Compound & Symmetry & Case & Functional & Result \\
\hline
YMgNi2Ga2 & P-3m1 & - & DFT-r2SCAN & permittivity at 633 nm (ε1) -7.8; permittivity at 633 nm (ε2) 13 \\
AsLa$_4$Se$_2$Sn & P2/m & - & r2SCAN+rVV10 & interband ε2 (0.5 eV) 3.4; interband ε2 (0.75 eV) 3.3; interband ε2 (1 eV) 5.8; interband ε2 (1.25 eV) 8.1; interband ε2 (1.5 eV) 8.1; interband ε2 (2 eV) 6.9 \\
Ca$_2$CdUS$_6$ (calcium cadmium uranium sulfide) & R3 & - & r2SCAN+rVV10 & electron density of states mass 39 m_e; effective density of conduction states at 300 K 6.1e+21 per cm³; distance to the next conduction band 0.16 eV; hole mass 3.7 m_e; hole density of states mass 10 m_e; effective density of valence states at 300 K 8.1e+20 per cm³ \\
BaAg2SnSe4 & I222 & - & r2SCAN+rVV10 & field gradient Vzz (Ag) -13.6 ×10²¹ V/m²; field gradient's asymmetry (Ag) 0.44; field gradient Vzz (Ba) -2.28 ×10²¹ V/m²; field gradient's asymmetry (Ba) 0.53; quadrupole coupling size (Ba) 13.0 MHz; highest NQR line (Ba) 6.80 MHz \\
intermetallic BaAuAlSn$_2$ & I4mm & - & DFT-r2SCAN & elastic constant (C11) 84.6 GPa; elastic constant (C12) 41.6 GPa; elastic constant (C13) 49.8 GPa; elastic constant (C33) 82.6 GPa; elastic constant (C44) 40.0 GPa; elastic constant (C66) 30.6 GPa \\
LaYRu & I4mm & - & r2SCAN+rVV10 & mean Bader basin volume (La) 27.9 Å³; mean Bader basin volume (Y) 23.7 Å³; mean Bader basin volume (Ru) 29.0 Å³ \\
HfZrMnRu & P4mm & - & DFT-r2SCAN & electrons per atom (filled shells, Hf 5d) 3.0; band centre from the Fermi level (filled shells, Hf 5d) -2.45 eV; electrons per atom (filled shells, Zr 4d) 3.1; band centre from the Fermi level (filled shells, Zr 4d) -2.32 eV; electrons per atom (filled shells, Mn 3d) 5.7; band centre from the Fermi level (filled shells, Mn 3d) -2.33 eV \\
RbCu$_2$(CN)$_3$·H$_2$O & P2$_1$/c & - & r2SCAN+rVV10 & electron mass (along b) 0.92 m_e; electron mass (along c) 1.2 m_e; electron mass (normal to the bc plane) 18 m_e \\
Sr2MgAu4Si3 & P-4m2 & - & DFT-r2SCAN & volume 21 Å³ per atom \\
Li$_7$Ca$_2$CuN$_4$ (lithium calcium copper nitride) & Imm2 & - & r2SCAN shifted to the HSE06 gap & refractive index at long wavelengths 2.35; electronic permittivity 5.54; refractive index at 589 nm 2.56; birefringence at long wavelengths 0.301; birefringence at 589 nm 0.298; onset of direct absorption at 1 per μm 1.64 eV \\
Y2AuAl & P4/mmm & - & DFT-r2SCAN & permittivity at 633 nm (ε1) -4.9; permittivity at 633 nm (ε2) 22 \\
intermetallic Ni$_2$Cu$_3$ & R-3m & - & DFT-r2SCAN & mean Bader basin volume (Ni) 10.9 Å³; mean Bader basin volume (Cu) 11.1 Å³ \\
Hf$_2$SbSe$_6$ & C2/m & 121Sb Mössbauer spectrum & r2SCAN+rVV10 & isomer shift against InSb (Sb) -3.46 mm/s; quadrupole coupling (Sb) -2.43 mm/s; field gradient Vzz (Sb) 5.55 ×10²¹ V/m²; field gradient's asymmetry (Sb) 0.15 \\
FHOZn & Pnma & - & DFT-r2SCAN & gap slope with pressure 33.0 meV/GPa; theoretical gap slope with log volume -2.50 eV; theoretical least direct gap slope with log volume -2.50 eV; hydrostatic bulk modulus 75.9 GPa \\
intermetallic La$_3$Au$_9$Sn$_2$ & Immm & - & DFT-r2SCAN & states at Fermi level with spin-orbit coupling 0.46 per eV per atom \\
MgZn & Cmmm & - & DFT-r2SCAN & resistivity times mean free path along worst axis 10.8 ×10⁻¹⁶ Ω m² \\
MgZr6Bi2 & P-62m & - & DFT-r2SCAN & mean Bader charge (Mg) 1.31 e; mean Bader charge (Zr) 0.39 e; mean Bader charge (Bi) -1.71 e \\
NbW$_4$Si$_{10}$ (niobium tungsten silicide) & I4/mmm & - & DFT-r2SCAN & nearest neighbours (Si–Si) 2.58 Å; nearest neighbours (W–Si) 2.60 Å; nearest neighbours (Nb–Si) 2.66 Å \\
CsAuS$_3$ (cesium gold sulfide) & C2/c & - & r2SCAN+rVV10 & volume 28 Å³ per atom \\
Ba$_2$Ca$_2$OP$_2$ & I4/mmm & - & r2SCAN+rVV10 & electron density of states mass 0.35 m_e; effective density of conduction states at 300 K 5.2e+18 per cm³; distance to the next conduction band 1.25 eV; hole mass 0.38 m_e; hole density of states mass 0.85 m_e; effective density of valence states at 300 K 2e+19 per cm³ \\
intermetallic ScCoNiGa & F-43m & - & DFT-r2SCAN & elastic constant (C11) 213 GPa; elastic constant (C12) 99.0 GPa; elastic constant (C44) 93.0 GPa \\
CoSn-type InNi & - & - & DFT-r2SCAN & states at the Fermi level 0.42 per eV per atom \\
Cr$_3$NiB$_2$ (chromium nickel boride) & Fmm2 & - & DFT-r2SCAN & resistivity times mean free path along worst axis 49.2 ×10⁻¹⁶ Ω m² \\
Sc$_2$Ni$_3$P$_4$ (scandium nickel phosphide) & P-4m2 & - & DFT-r2SCAN & reflectance (450 nm) 47 %; reflectance (550 nm) 49 %; reflectance (633 nm) 49 %; reflectance (650 nm) 49 % \\